Simulation summary

r2SCAN shifted to the HSE06 gap predicts that stannous sulfate (P2$_1$/c, #14) has a refractive index at 589 nm (along b) of 1.80, a refractive index at 589 nm (at 28° from c) of 1.83 and a refractive index at 589 nm (at 31° from a) of 1.86.

r2SCAN shifted to the HSE06 gap predicts that Lu3AuO6 (P-1) has a refractive index at 589 nm (at 36° from a) of 2.01, a refractive index at 589 nm (at 24° from c) of 2.26 and a refractive index at 589 nm (nearly perpendicular to the ac plane) of 2.35.

r2SCAN+rVV10 shifted to the HSE06 gap gives AlCl2F (Immm) a refractive index at 589 nm (along a) of 1.77, a refractive index at 589 nm (along b) of 1.61 and a refractive index at 589 nm (along c) of 1.74.

r2SCAN+rVV10 shifted to the HSE06 gap gives UCs$_2$As$_2$S$_6$ (C2/m, #12) a refractive index at 589 nm (perpendicular to the bc plane) of 2.43, a refractive index at 589 nm (along c) of 3.09 and a refractive index at 589 nm (along b) of 3.24.

r2SCAN+rVV10 shifted to the HSE06 gap predicts that Tl$_2$CsSbCl$_6$ (R3, #146) has a refractive index at 589 nm (across c) of 2.02 and a refractive index at 589 nm (along c) of 1.96.

As measured, In2S3 (γ, P-3m1) has a refractive index of 3.06 (300 K, As-doped). r2SCAN shifted to the HSE06 gap gives corundum-type indium sulfide a refractive index at 589 nm (across c) of 3.02 and a refractive index at 589 nm (along c) of 3.07.

r2SCAN+U shifted to the HSE06 gap predicts that TiPbF$_5$ (C2/c, #15) has a refractive index at 589 nm (at 3° from c) of 1.60, a refractive index at 589 nm (along b) of 1.60 and a refractive index at 589 nm (nearly perpendicular to the bc plane) of 1.63.

r2SCAN+rVV10 shifted to the HSE06 gap predicts that IrPdSe$_6$ (P$\bar{1}$, #2) has a refractive index at 589 nm (nearly perpendicular to the ab plane) of 3.30, a refractive index at 589 nm (at 38° from b) of 4.01 and a refractive index at 589 nm (at 40° from a) of 4.25.

r2SCAN shifted to the HSE06 gap gives Re$_2$RuBa$_4$O$_{12}$ (R$\bar{3}$m, #166) a refractive index at 589 nm (across c) of 2.01 and a refractive index at 589 nm (along c) of 3.28.

r2SCAN+rVV10 shifted to the HSE06 gap predicts that RhSeBr (C2/m) has a refractive index at 589 nm (perpendicular to the bc plane) of 3.48, a refractive index at 589 nm (along c) of 4.01 and a refractive index at 589 nm (along b) of 4.01.

r2SCAN shifted to the HSE06 gap gives SrPb$_2$Br$_6$·5H$_2$O (C2/c, #15) a refractive index at 589 nm (along b) of 2.00, a refractive index at 589 nm (nearly perpendicular to the bc plane) of 2.02 and a refractive index at 589 nm (at 7° from c) of 2.03.

r2SCAN+rVV10 shifted to the HSE06 gap predicts that K3AgZr2Se6 (C2/m) has a refractive index at 589 nm (perpendicular to the ab plane) of 2.67, a refractive index at 589 nm (along a) of 3.68 and a refractive index at 589 nm (along b) of 3.76.

r2SCAN+U shifted to the HSE06 gap predicts that Ni$_3$Ba$_2$NaO$_6$ (C2/m, #12) has a refractive index at 589 nm (nearly perpendicular to the ab plane) of 2.49, a refractive index at 589 nm (along b) of 2.28 and a refractive index at 589 nm (at 6° from a) of 2.58.

r2SCAN shifted to the HSE06 gap predicts that SrLi$_4$Sb$_2$ (R$\bar{3}$m, #166) has a refractive index at 589 nm (across c) of 3.42 and a refractive index at 589 nm (along c) of 3.70.

r2SCAN shifted to the HSE06 gap gives PuRb$_4$F$_{10}$ (P4/m, #83) a refractive index at 589 nm (across c) of 1.49 and a refractive index at 589 nm (along c) of 1.56.

r2SCAN shifted to the HSE06 gap gives CsGdO2 (R-3m) a refractive index at 589 nm (across c) of 1.99 and a refractive index at 589 nm (along c) of 1.93.